Computed values

According to PBEsol ΔSCF on r²SCAN+rVV10 geometries, a Si atom (in SiH3; bonded to 3 H, and to O of the surface) of reacted Si2H6 (split into SiH3 (on Si) and H4OSi (with OH from the slab, with no bond to the surface)) on Si0.5Ge0.5(100) slab with one Si-bound OH and one Ge-bound H per dimer, alternating between the two sides of the row (θ = 0.82 nm⁻²) (remark: its lab check passed, but had no case like this; one random arrangement of the alloy; other products may be lower) has a core-level Si 2p3/2 binding energy (from the vacuum level of the adsorbate-free surface, calibrated to one measured line) of 106.41 eV and a core-level Si 2p3/2 binding-energy shift (relative to the substrate's own line) of 2.65 eV. At the r²SCAN ΔSCF on r²SCAN+rVV10 geometries level, a surface Si atom (bonded to 4 Ni and Si, and to C of the adsorbate; level with the adsorbate-free surface's top heavy atom) beside intact adsorbed Ru(EtCp)2 on pristine (010) facet of Pnma NiSi (smallest lattice constant b) (θ = 0.44 nm⁻²) (remark: its lab check passed, but had no case like this; the thin slab distorts; the surface is metastable, as it has a lower form; partly dissociated, with a bond stretched by over 18%) shows a core-level Si 2p3/2 binding energy (from the Fermi level, calibrated to one measured line) of 99.43 eV, a core-level Si 2p3/2 binding-energy shift (relative to the substrate's own line) of -0.14 eV, an initial-state part of the Si 2p3/2 shift (relative to the substrate's own line) of -0.10 eV and a final-state (screening) part of the Si 2p3/2 shift (relative to the substrate's own line) of -0.04 eV. At the RPBE ΔSCF on r²SCAN+rVV10 geometries level, a Si atom (in C4H12NSi; bonded to 2 H and N, and to N of the surface) of the adsorbed product of the step N-H* + SiH2(NEt2)2 → N-SiH2(NEt2)* + HNEt2 on NH-terminated TiN(111) (1 ML of NH on the sites of the next N layer) (θ = 1.08 nm⁻²) (remark: its lab check passed, but had no case like this; an idealized termination; the product may have lower forms; the hole is probably overscreened in this small cell) shows a core-level Si 2p3/2 binding energy (from the Fermi level, calibrated to one measured line) of 101.13 eV. According to r²SCAN ΔSCF on r²SCAN+rVV10 geometries, a surface Si atom (bonded to O and 2 C, and to O of the adsorbate; 1.2 Å below the adsorbate-free surface's top heavy atom) beside reacted COS (turned into C2H3OS (with CH3 from the slab, on Si)) on α-cristobalite SiO2(101) slab terminated by 2.4 Me3SiO and 2.4 OH groups per nm² of surface (θ = 0.61 nm⁻²) (remark: its lab check passed, but had no case like this; one of several forms of this termination; other products may be lower) has a core-level Si 2p3/2 binding energy (from the vacuum level of the adsorbate-free surface, calibrated to one measured line) of 106.78 eV, a core-level Si 2p3/2 binding-energy shift (relative to the substrate's own line) of -1.07 eV, an initial-state part of the Si 2p3/2 shift (relative to the substrate's own line) of -0.82 eV and a final-state (screening) part of the Si 2p3/2 shift (relative to the substrate's own line) of -0.25 eV. According to PBEsol ΔSCF on r²SCAN+rVV10 geometries, a surface Si atom (bonded to 4 Ti and 2 Si, and to 2 C and Co of the adsorbate; level with the adsorbate-free surface's top heavy atom) beside intact adsorbed dicobalt hexacarbonyl tert-butylacetylene on bare C54-TiSi2(001) (coverage 0.64 per nm²) (remark: its lab check passed, but had no case like this; the thin slab distorts; the surface is metastable, as it has a lower form; partly dissociated, with a bond stretched by over 18%) has a core-level Si 2p3/2 binding energy (from the Fermi level, calibrated to one measured line) of 99.82 eV and a core-level Si 2p3/2 binding-energy shift (relative to the substrate's own line) of 0.66 eV. According to RPBE ΔSCF on r²SCAN+rVV10 geometries, a surface Si atom (bonded to 3 Co and 3 Si, and to Ta of the adsorbate; level with the adsorbate-free surface's top heavy atom) beside intact adsorbed TaF5 on bare CoSi2(111), ending in a Si-Co-Si trilayer (coverage 0.91 per nm²) (remark: its lab check passed, but had no case like this; partly dissociated, with a bond stretched by over 18%) has a core-level Si 2p3/2 binding energy (from the Fermi level, calibrated to one measured line) of 98.78 eV and a core-level Si 2p3/2 binding-energy shift (relative to the substrate's own line) of -0.72 eV. According to HSE06 ΔSCF on r²SCAN+rVV10 geometries, a surface Si atom (bonded to 3 N, and to N of the adsorbate; 0.3 Å below the adsorbate-free surface's top heavy atom; one of 3 alike) beside intact adsorbed ZrCp(NMe2)3 on clean (0001) surface of β-Si3N4 (θ = 0.67 nm⁻²) (remark: its lab check passed, but had no case like this; the surface is metastable, as it has a lower form; partly dissociated, with a bond stretched by over 18%) has a core-level Si 2p3/2 binding energy (from the vacuum level of the adsorbate-free surface, calibrated to one measured line) of 107.07 eV and a core-level Si 2p3/2 binding-energy shift (relative to the substrate's own line) of 0.26 eV. According to HSE06 ΔSCF on r²SCAN+rVV10 geometries, a surface Si atom (bonded to O and 2 Si, and to F of the adsorbate; 0.7 Å below the adsorbate-free surface's top heavy atom) beside reacted SF4 (split into F2S (with no bond to the surface) and 2 × F (on Si)) on Si(100)-(2×1):H,OH with one of each on every dimer and all OH along the same edge of the row (θ = 0.85 nm⁻²) (remark: its lab check passed, but had no case like this; the surface is metastable, as it has a lower form; other products may be lower) has a core-level Si 2p3/2 binding energy (from the vacuum level of the adsorbate-free surface, calibrated to one measured line) of 105.71 eV and a core-level Si 2p3/2 binding-energy shift (relative to the substrate's own line) of 2.02 eV. According to r²SCAN ΔSCF on r²SCAN+rVV10 geometries, a Si atom (bonded to 4 F, and to O of the surface) of intact adsorbed SiF4 on hydroxylated m-HfO2(001) at a bridging OH coverage of 7.6 nm⁻² (θ = 0.95 nm⁻²) (remark: its lab check passed, but had no case like this) has a core-level Si 2p3/2 binding energy (from the vacuum level of the adsorbate-free surface, calibrated to one measured line) of 108.75 eV. According to r²SCAN ΔSCF on r²SCAN+rVV10 geometries, a Si atom (bonded to 3 H and N; one of 2 alike) of intact adsorbed trisilylamine on hydroxylated m-ZrO2(-111) at a bridging OH coverage of 4.5 nm⁻² (θ = 0.75 nm⁻²) (remark: its lab check passed, but had no case like this) has a core-level Si 2p3/2 binding energy (from the vacuum level of the adsorbate-free surface, calibrated to one measured line) of 105.52 eV. According to r²SCAN ΔSCF on r²SCAN+rVV10 geometries, a Si atom (bonded to 2 H and 2 N) of intact adsorbed SiH2(NMe2)2 on p(2×2)-O/Ir(111) (0.25 ML, fcc hollow) (θ = 0.98 nm⁻²) (remark: its lab check passed, but had no case like this; at best metastable, as a reacted form is lower) has a core-level Si 2p3/2 binding energy (from the Fermi level, calibrated to one measured line) of 100.91 eV. At the PBEsol ΔSCF on r²SCAN+rVV10 geometries level, a Si atom (bonded to 4 I, and to O of the surface) of intact adsorbed SiI4 on Ru(0001) with a quarter monolayer of atomic oxygen adsorbed at hcp hollows in a (2×2) arrangement (θ = 0.99 nm⁻²) (remark: its lab check passed, but had no case like this; at best metastable, as a reacted form is lower) shows a core-level Si 2p3/2 binding energy (from the Fermi level, calibrated to one measured line) of 101.30 eV. At the PBEsol ΔSCF on r²SCAN+rVV10 geometries level, a surface Si atom (bonded to 3 C, and to C and Zn of the adsorbate; level with the adsorbate-free surface's top heavy atom) beside reacted ZnEt2 (split into C2H5Zn (on C and Si) and C2H5 (on Si)) on adsorbate-free 4H-SiC(11-20) surface (θ = 0.93 nm⁻²) (remark: its lab check passed, but had no case like this; other products may be lower) shows a core-level Si 2p3/2 binding energy (from the vacuum level of the adsorbate-free surface, calibrated to one measured line) of 105.34 eV and a core-level Si 2p3/2 binding-energy shift (relative to the substrate's own line) of -0.23 eV. At the HSE06 ΔSCF on r²SCAN+rVV10 geometries level, a Si atom (in Cl5Si2; bonded to 2 Cl and Si, and to O of the surface) of the adsorbed product of the step O-H* + Si2Cl6 → O-Si(SiCl3)Cl2* + HCl (SiCl3 = trichlorosilyl) on Ge(100)-(2×1):H,OH with one of each on every dimer and all OH along the same edge of the row (θ = 0.78 nm⁻²) (remark: its lab check passed, but had no case like this; the product may have lower forms) shows a core-level Si 2p3/2 binding energy (from the vacuum level of the adsorbate-free surface, calibrated to one measured line) of 107.39 eV. At the PBEsol ΔSCF on r²SCAN+rVV10 geometries level, a Si atom (bonded to 3 C and Cl) of intact adsorbed SiMe3Cl on bare Cu(100) (coverage 0.99 per nm²) (remark: its lab check passed, but had no case like this; the hole is probably overscreened in this small cell) shows a core-level Si 2p3/2 binding energy (from the Fermi level, calibrated to one measured line) of 101.45 eV. At the r²SCAN ΔSCF on r²SCAN+rVV10 geometries level, a surface Si atom (bonded to O and N, and to 2 O of the adsorbate; 1.6 Å below the adsorbate-free surface's top heavy atom) beside reacted RuO4 (turned into H2NO4Ru (with NH2 from the slab, on Si)) on amorphous Si2N2O surface bearing 1.7 NH2, 3.4 OH and 3.4 NH nm⁻² (θ = 0.85 nm⁻²) (remark: its lab check passed, but had no case like this; one small patch, and a learned potential made the glass; the surface is metastable, as it has a lower form; other products may be lower; less sure, as electrons probably drifted into a level that the hole pulls down) shows a core-level Si 2p3/2 binding energy (from the vacuum level of the adsorbate-free surface, calibrated to one measured line) of 106.99 eV, a core-level Si 2p3/2 binding-energy shift (relative to the substrate's own line) of 0.33 eV and a final-state (screening) part of the Si 2p3/2 shift (relative to the substrate's own line) of 0.07 eV. At the HSE06 ΔSCF on r²SCAN+rVV10 geometries level, a Si atom (in C7H20NSi, which has no bond to the surface; bonded to 3 C and N) of reacted SiMe3(NEt2) (turned into C7H20NSi (with H from the slab, with no bond to the surface)) on hydroxylated anatase TiO2(001), with 4.7 terminal OH per nm² (coverage 0.78 per nm²) (remark: its lab check passed, but had no case like this; the real surface's full reconstruction is left out; other products may be lower) shows a core-level Si 2p3/2 binding energy (from the vacuum level of the adsorbate-free surface, calibrated to one measured line) of 107.37 eV. At the r²SCAN ΔSCF on r²SCAN+rVV10 geometries level, a Si atom (bonded to H and 3 Cl) of intact adsorbed SiHCl3 on amorphous Al2O3 with 7.2 F per nm² (coverage 0.90 per nm²) (remark: its lab check passed, but had no case like this; one small patch, and a learned potential made the glass; the surface is metastable, as it has a lower form; at best metastable, as a reacted form is lower) shows a core-level Si 2p3/2 binding energy (from the vacuum level of the adsorbate-free surface, calibrated to one measured line) of 109.64 eV. According to r²SCAN ΔSCF on r²SCAN+rVV10 geometries, a Si atom (bonded to 2 H and 2 I, and to N of the surface) of intact adsorbed SiH2I2 on bare AlN (10-10) substrate (θ = 1.08 nm⁻²) (remark: its lab check passed, but had no case like this; at best metastable, as a reacted form is lower) has a core-level Si 2p3/2 binding energy (from the vacuum level of the adsorbate-free surface, calibrated to one measured line) of 106.83 eV.